DFT (r2SCAN) run on Ru4V3Si(11-20) (space group R-3m) finished: surface energy = 2.5 J/m2
r2SCAN+rVV10 run on In32P31N (space group P-43m), (211) surface finished: surface energy = 1.1 J/m2
DFT (r2SCAN) run on AuSi15C16 (space group Cm), (010) surface finished: surface energy = 2.5 J/m2
DFT (r2SCAN) run on AuPd4B(001) (space group C2/m) finished: surface energy = 1.5 J/m2
DFT (r2SCAN) run on Sc3TeS(20-3) (space group P2_1/m) finished: surface energy = 0.9 J/m2
r2SCAN+rVV10 run on Sb7AsF40(001) (space group P-1) finished: surface energy = 0.1 J/m2
RPBE run on Bi5InCd2(110) (space group Cm) (remark: perhaps lowered by a distortion) finished: surface energy = 0.2 J/m2
DFT (r2SCAN) run on GaIrTh(10-10) (space group P-62m) finished: surface energy = 1.5 J/m2
r2SCAN+rVV10 run on Hg4MgTe5(530) (space group Cmc2_1) finished: surface energy = 0.3 J/m2
DFT (r2SCAN) run on GaCo4Fe(101) (space group C2/m) finished: surface energy = 2.2 J/m2
DFT (r2SCAN) run on Au7Sb(100) (space group Fm-3m) finished: surface energy = 0.6 J/m2
DFT (r2SCAN) run on ZrSi2-type LuGe2(010) finished: surface energy = 1.1 J/m2
DFT (r2SCAN) run on Ag5Cu(110) (space group P4/mmm) finished: surface energy = 1.1 J/m2
DFT (r2SCAN) run on TiSc2N3(001) (space group Immm) finished: surface energy = 1.4 J/m2
r2SCAN+U run on MnNiCuO4(103) (space group P4_322) (remark: may be polar) finished: surface energy = 1.4 J/m2
DFT (r2SCAN) run on Nb3As (space group Pm-3n), (100) surface finished: surface energy = 2.2 J/m2